Calculations on the titanium aluminum tin hydride Ti6AlSnH2 (space group Fm-3m) with r²SCAN yield an enthalpy of formation of -0.4 eV/atom.
With PBE, we obtain for B2 YAu (space group Pm-3m) an enthalpy of formation of -0.9 eV/atom.
Calculations on hcp zinc with r²SCAN yield an enthalpy of formation of 0.0 eV/atom.
Calculations on the lithium chromium molybdenum oxide Li4Cr3MoO8 (space group C2) with HSE06 yield an enthalpy of formation of -2.2 eV/atom.
Calculations on Gd6Tl2BN (space group Fm-3m) with r²SCAN yield an enthalpy of formation of -0.6 eV/atom.
With r2SCAN+U, we obtain for the chromium vanadium oxide Cr2V7O10 (space group P-1) an enthalpy of formation of -2.2 eV/atom.
With r²SCAN, we obtain for intermetallic Ta2V2GaAl (space group Cmcm) an enthalpy of formation of -0.3 eV/atom.
Calculations on the cesium cadmium antimonide CsCdSb (space group P4/nmm) with r²SCAN yield an enthalpy of formation of -0.5 eV/atom.
With r2SCAN+rVV10, we obtain for the silver gold sulfide Ag3Au5S4 (space group P1) an enthalpy of formation of -0.1 eV/atom.
Calculations on SiNH (space group Pmn21) with r²SCAN yield an enthalpy of formation of -0.7 eV/atom.
Calculations on the calcium manganese oxide Ca2Mn3O8 (space group C2/m) with PBE yield an enthalpy of formation of -2.2 eV/atom.
With r²SCAN, we obtain for the cesium magnesium tin germanide Cs2MgSn3Ge (space group R3m) an enthalpy of formation of -0.2 eV/atom.
Calculations on Pd2SeS3 (space group Cc) with optB86b-vdW yield an enthalpy of formation of -0.3 eV/atom.
With r2SCAN+rVV10, we obtain for ordered Hf0.5Zr0.5Br2 (space group Pm) an enthalpy of formation of -1.4 eV/atom.
With r²SCAN, we obtain for IrCuBe2 (space group Fm-3m) an enthalpy of formation of -0.4 eV/atom.
With r²SCAN, we obtain for Chevrel phase MgMo6Se8 an enthalpy of formation of -0.7 eV/atom.
Calculations on LaCeIr4 (space group R-3m) with r²SCAN yield an enthalpy of formation of -0.8 eV/atom.
Calculations on PbLaO2Cl (space group P21/m) with r2SCANh yield an enthalpy of formation of -2.6 eV/atom.
Calculations on the rubidium nickel palladium fluoride Rb3NiPd2F9 (space group P4/mmm) with r2SCAN+U yield an enthalpy of formation of -2.3 eV/atom.
Calculations on the nickel technetium oxide NiTcO3 (space group Pnna) with r2SCAN+U yield an enthalpy of formation of -1.5 eV/atom.
Calculations on the cesium gallium uranium oxide Cs2Ga2U3O13 (space group R-3m) with r2SCAN+U yield an enthalpy of formation of -2.8 eV/atom.
Calculations on intermetallic CaTh6Pt3 (space group P63mc) (spin-restricted) with r²SCAN yield an enthalpy of formation of -0.7 eV/atom.
Calculations on paramelaconite (Cu4O3) with r²SCAN yield an enthalpy of formation of -0.7 eV/atom.
With r²SCAN, we obtain for intermetallic Sc2Rh7Zn7 (space group R-3m) an enthalpy of formation of -0.6 eV/atom.